Crystal & Space group & Method & Result \\
\hline
Cs4RuO4 & C2/m & r2SCAN+rVV10 & me* (7° from [100]) 7.7 m₀; electron effective mass along b 13 m₀; me* at 7° from the ab-plane normal 32 m₀ \\
Li4RhSbO6 & C2 & DFT (r2SCAN) & effective electron mass at 3° to the [101] direction 2.5 m₀; electron effective mass along b 4.2 m₀; effective electron mass at 3° to the [10−1] direction 4.3 m₀ \\